Rh(111) surface step CH3CH2I(a) → C2H5(a) + I(a) (1.9 MeCp/nm² preadsorbed), A = 1.57 nm² | optB88-vdW//rev-vdW-DF2 (remark: the same calculation in rev-vdW-DF2 missed its lab check on clean surfaces' barriers; the clean surface's cell may differ in width) | ΔE_a,app (covered − clean), with gas-phase reference states 0.09 eV
reaction MoCp(CO)2(NO)* → Mo(CO)2(NO)* + (Cp)* on Mo(110) precovered with 11.4 O per nm², A = 1.75 nm² | RPBE//rev-vdW-DF2 (remark: the layer has a lower arrangement that the search missed; the layer rearranges into a higher form than its reference, and a lower one may exist; the clean surface's value is doubtful) | ΔE_a,app (covered − clean), with gas-phase reference states 4.16 eV